Simulation summary

Y<sub>4</sub>CBiSb (#63) was studied in r2SCAN+SOC (remark: doubtful: it includes the strain energy of another functional's geometry), where its enthalpy of mixing ΔH<sub>mix</sub> from the I4/mmm end members Y<sub>4</sub>CSb<sub>2</sub> and Y<sub>4</sub>CBi<sub>2</sub> equals 2.089 meV/atom.